First-principles data

Within r2SCAN, LaZn2Sn2 (Cmcm) is found to have an absorption of a small sphere in water (400 to 700 nm) of 13 μm²/μm³ and an absorption of a small sphere in water (700 to 1350 nm) of 3.8 μm²/μm³.

CdNaPO₄ (Pnma, orthorhombic) was studied in r2SCAN, where its elastic constant (C44) equals 37.0 GPa, its elastic constant (C55) equals 46.9 GPa and its elastic constant (C66) equals 36.6 GPa.

Cr₂GaTlO₈ (P3̄m1, trigonal) was studied in r2SCAN, where its calculated least direct gap equals 2.85 eV and its calculated band gap with spin-orbit coupling equals 2.81 eV.

Hf₂Na₅F₁₃ (C2/m, monoclinic) was studied in HSE06, where its calculated band gap equals 9.0 eV.

PdZn8 (I4/mmm) was studied in r2SCAN, where its permittivity at 633 nm (ε1) equals -23 and its permittivity at 633 nm (ε2) equals 22.

Within HSE06, Zn₂VO₅H (Pnma, orthorhombic) is found to have a calculated band gap of 4.4 eV.

Within r2SCAN, Pt₉Pd₂Ti (P4/mmm, tetragonal) is found to have a mean interband ε2 from 800 to 2500 nm of 80.

NpMgKCl₆ (P3̄1c, trigonal) was studied in r2SCAN+rVV10 shifted to the HSE06 gap, where its onset of direct absorption at 1 per μm equals 5.03 eV, its calculated onset above band gap equals 1.09 eV, its onset of direct absorption at 10 per μm equals 5.14 eV, its direct absorption at 589 nm equals 0.00 per μm and its efficiency of an ideal solar cell 0.5 μm thick by direct absorption equals 0.0 %.

Within r2SCAN+rVV10 shifted to the HSE06 gap, PuLa₂Cs₃Te₆ (C2/m, monoclinic) is found to have a calculated onset above band gap of 0.52 eV, an onset of direct absorption at 10 per μm of 3.51 eV, a direct absorption at 589 nm of 0.00 per μm and an efficiency of an ideal solar cell 0.5 μm thick by direct absorption of 8.7 %.

Sn₂Au₉La (R3̄m, rhombohedral) was studied in r2SCAN, where its mean Bader charge (La) equals 1.81 e, its mean Bader charge (Au) equals -0.30 e and its mean Bader charge (Sn) equals 0.46 e.

Zr₂HfP₂ (P4/mbm, tetragonal) was studied in r2SCAN, where its electrons per atom (filled shells, Hf 5d) equals 3.1, its band centre from the Fermi level (filled shells, Hf 5d) equals -2.48 eV, its electrons per atom (filled shells, Zr 4d) equals 3.2, its band centre from the Fermi level (filled shells, Zr 4d) equals -2.86 eV, its electrons per atom (filled shells, P 3p) equals 3.7 and its band centre from the Fermi level (filled shells, P 3p) equals -4.58 eV.

Within r2SCAN, V₂TaTiGe₂ (P4mm, tetragonal) is found to have a states at Fermi level with spin-orbit coupling of 0.42 per eV per atom.

Within r2SCAN, AgTi₃ (P4/nmm, tetragonal) is found to have a width of hyperbolic range of 0.00 eV and a mean interband ε2 from 800 to 2500 nm of 42.

Within r2SCAN+rVV10, EuK₂GeSe₅ (P2₁/c, monoclinic) is found to have a mean Bader charge (K) of 0.81 e, a mean Bader charge (Eu) of 1.50 e, a mean Bader charge (Ge) of 1.01 e and a mean Bader charge (Se) of -0.83 e.

Within r2SCAN, Pd₂Rb₃O₄ (Cmcm, orthorhombic) is found to have a formation energy of -1.1 eV/atom.

Within r2SCAN, CuY₂Ge₂ (C2/m, monoclinic) is found to have a shear modulus of 58.0 GPa, a Young's modulus of 144 GPa, a Poisson ratio of 0.24, a density of 6.36 g/cm³, a hydrostatic bulk modulus of 91.4 GPa and a universal anisotropy index of 0.36.

Within r2SCAN, Ga₂AgCuCa (I4̄m2, tetragonal) is found to have an interband ε2 (0.5 eV) of 53, an interband ε2 (0.75 eV) of 21, an interband ε2 (1 eV) of 23, an interband ε2 (1.25 eV) of 16, an interband ε2 (1.5 eV) of 13 and an interband ε2 (2 eV) of 9.8.

Within r2SCAN+rVV10, K2BaSnSb2 (Pmc21) is found to have a volume of 37 Å³/atom.

SnMgN₂ (I4̄2d, tetragonal) was studied in r2SCAN, where its electron density of states mass equals 0.17 m_e, its effective density of conduction states at 300 K equals 1.8e+18 per cm³, its distance to the next conduction band equals 2.06 eV, its hole mass equals 1.4 m_e, its hole density of states mass equals 4.4 m_e and its effective density of valence states at 300 K equals 2.3e+20 per cm³.

K3Cu2NiBr9 (C2/m) was studied in r2SCAN+U+rVV10, where its volume equals 27 Å³/atom.

Within r2SCAN, IrPt5 (C2/m) is found to have a states at Fermi level with spin-orbit coupling of 1.46 per eV per atom and a cohesive energy with spin-orbit coupling of 5.31 eV/atom.

PtF₄ (Cmce, orthorhombic) was studied in r2SCAN+rVV10, where its nearest neighbours (Pt–F) equals 1.91 Å.

Within r2SCAN+rVV10, La7Co2Bi3 (Cmmm) is found to have an electrons per atom (filled shells, Bi 6s) of 1.7, a band centre from the Fermi level (filled shells, Bi 6s) of -10.86 eV, an electrons per atom (filled shells, Bi 6p) of 3.7 and a band centre from the Fermi level (filled shells, Bi 6p) of -2.44 eV.

The Mössbauer hyperfine parameters of 121Sb in Y₂GdSbO₇ (Cmcm, orthorhombic) was studied in r2SCAN, where its isomer shift against InSb (Sb) equals 8.13 mm/s, its quadrupole coupling (Sb) equals -5.90 mm/s, its field gradient Vzz (Sb) equals 13.5 ×10²¹ V/m² and its field gradient's asymmetry (Sb) equals 0.29.